Q: What does r²SCAN with HSE06's edges give for Ba2YTaO6 in I4/m (partner: Al(001), face: (0 0 1))?
A: The Schottky barrier for electrons against Al(001) by r2SCAN with HSE06's edges is 1.50 eV and the Schottky barrier for holes against Al(001) by r2SCAN with HSE06's edges is 3.59 eV.